First-principles data

At the PET-MAD-S 1.6+D3(BJ) (machine-learned potential) level, tetragonal SrAuTeF (P4/nmm) shows a lowest zone-center optical phonon frequency (negative if imaginary) of -40.38 cm-1.
At the PET-OMat-S (machine-learned potential) level, orthorhombic PtNiAg2Al6 (Amm2) shows a lowest zone-center optical phonon frequency (negative if imaginary) of -81.04 cm-1.
According to MACE-MPA-0 (machine-learned potential), rhombohedral Cd3MgS2Te2 (R3m) has a lowest zone-center optical phonon frequency (negative if imaginary) of 27.87 cm-1.
According to PET-OMAD-S (machine-learned potential), tetragonal Ir8Li3MgGe4 (I4/mmm) has a lowest zone-center optical phonon frequency (negative if imaginary) of 84.05 cm-1.
At the PET-OMat-S (machine-learned potential) level, orthorhombic RhNiPd4 (Amm2) shows a lowest zone-center optical phonon frequency (negative if imaginary) of 60.13 cm-1.
According to rev-vdW-DF2, trigonal ordered ReS0.5Se1.5 (P3m1) (remark: doubtful: it relaxed to a cell whose proportions differ from the given one's by over 8%) has a lowest zone-center optical phonon frequency (negative if imaginary) of 22.20 cm-1.
At the PET-MAD-S 1.6 (machine-learned potential) level, monoclinic Ag2InGa4 (C2/m) shows a lowest zone-center optical phonon frequency (negative if imaginary) of 42.43 cm-1.
According to DFT-HSE06, TiAg2Al5 (I4/mmm) has a lowest zone-center optical phonon frequency (negative if imaginary) of 88.10 cm-1.